Simulation summary

## θ-CuAl2 (I4/mcm)
the RPA on two polymorphs (on r2SCAN's orbitals) results
energy above the other polymorph in the random phase approximation: 31 meV per atom